DFT results

## thallium metaphosphate (TlPO₃) (P2₁/c), (001) surface plane, film thickness 6.0 Å
SevenNet-0 (machine-learned potential) results
surface energy: 0.13 J/m2